Simulation summary

The (010) facet of HfTiSi2 (Pmc2_1) (15.3 Å film) was studied in GGA-PBEsol, where its surface energy equals 2.63 J/m2. The (11-20) facet of CdHgSSe (R3m) (6.3 Å film) was studied in LDA, where its electron affinity equals 4.62 eV. Within PBE+U, a two-dimensional crystal of NiPO3 (C2/m) (2 layers) (remark: not the ground state) is found to have an ionization energy of 7.28 eV. A neutral vacancy on the N sublattice (site 2 of 6) in Ga5InN6 (P3m1) (48-atom cell, from the pure elements) was studied in r²SCAN, where its formation energy equals 1.55 eV. Within LAK, the (0001) facet of Te-I (17.9 Å film) (remark: doubtful: it includes the strain energy of another functional's geometry) is found to have a surface energy of 0.50 J/m2. A neutral vacancy on the P sublattice in Cd2PI (P3m1) (36-atom cell) was studied in revTPSS (remark: doubtful: the moment doesn't fit the electron count, so bands are partly filled on this k-mesh), where its net spin moment of the cell equals 0.750 μB and its largest spin moment on one atom equals 0.057 μB. Within r²SCAN, Cd3SSe2 (Cmc2_1) is found to have a lattice constant a of 4.282 Å, a lattice constant b of 22.28 Å, a lattice constant c of 6.975 Å, a density of 5.263 g/cm³, a mean distance to the nearest neighbour of 2.601 Å and a mean distance from S to its 4 nearest neighbours of 2.567 Å. Co3Cu (Pm-3m) was studied in GGA-PBEsol, where its net magnetic moment equals 1.32 μB/atom. Within GGA-PBEsol, a (110)-oriented slab of InAs (about 11 Å thick) is found to have an electron affinity of 4.23 eV. The (100) facet of BiVO4 (P4/nbm) (11.2 Å film) was studied in GGA-PBE (remark: doubtful: it includes the strain energy of another functional's geometry), where its surface energy equals 0.10 J/m2. Within GGA-PBE, WSiC2 (R3m) is found to have a lattice constant a of 3.111 Å, a lattice constant c of 16.86 Å, a density of 8.318 g/cm³, a mean distance to the nearest neighbour of 1.940 Å and a shortest distance between two atoms of 1.880 Å. The (001) facet of BC8 C (8.9 Å film, hydrogen-capped) was studied in r²SCAN, where its distance between the film's outermost nuclei other than H equals 7.446 Å and its shortest distance between two atoms other than H equals 1.447 Å. Within r²SCAN, the (101) surface of SrFe2As2 (I4/mmm) (3.7 Å film) (remark: doubtful) is found to have a calculated smallest direct gap of 0.388 eV. Within TPSS, a two-dimensional crystal of ZrSnS4 (P2/m) (1 layer) is found to have an electron affinity of 6.25 eV. Within PW91, the (001) facet of CrB-type ZrNi (12.2 Å film) is found to have a work function of 3.92 eV. A two-dimensional crystal of 3R-MoS2 (3 layers) was studied in r²SCAN+rVV10 (remark: doubtful), where its electron affinity equals 4.43 eV. Measurements on MoS2 (P63/mmc) find an electron affinity of 4 eV. Within GGA-PBE, the (001) facet of YGaO3 (C2/m) (18.1 Å film) is found to have an ionization energy of 6.64 eV. Co2Ni2Al3In (I4mm) was studied in GGA-PBEsol, where its density equals 7.239 g/cm³, its mean distance to the nearest neighbour equals 2.480 Å, its lattice constant a equals 4.012 Å, its lattice constant c equals 12.29 Å, its mean distance from In to its 8 nearest neighbours equals 2.597 Å and its mean distance from Al to its 8 nearest neighbours equals 2.505 Å. Within GGA-PBEsol, In (Cmcm) is found to have a lattice constant a of 3.308 Å, a lattice constant b of 5.736 Å, a lattice constant c of 5.433 Å, a density of 7.399 g/cm³, a mean distance to the nearest neighbour of 3.308 Å and a mean distance from In to its 12 nearest neighbours of 3.315 Å. When In (face-centred tetragonal, I4/mmm) is measured, the density is 7.3 g/cm³ (293 K). Within HSE03, B substituting for C (site 6 of 8) in HfSiC2 (P1) (1 in 16) is found to have a calculated widest gap near the Fermi level of 0.232 eV, a calculated gap between filled and empty levels of 0.216 eV, a net spin moment of the cell of 1 μB and a largest spin moment on one atom of 0.230 μB. Within GGA-PBEsol, the (101) facet of MoCo (P4/mmm) (17.0 Å film) is found to have a work function of 5.10 eV. A two-dimensional crystal of BiSbSeTe2 (R3m) (1 layer) was studied in HSE06@PBE (remark: doubtful), where its ionization energy equals 5.25 eV. The (001) facet of FeF2 (P4_2/mnm) (7.1 Å film) was studied in GGA-PBE (remark: not the ground state), where its work function equals 3.27 eV. Bi substituting for Sc in ScTaH2 (Pmmm) (under -0.75% of biaxial strain in the (001) plane ({001} on the underlying tetragonal axes), 12.5% Bi) was studied in GGA-PBEsol, where its mean distance from the doped site to its 4 nearest neighbours equals 2.861 Å and its change in volume per atom equals 1.201 %.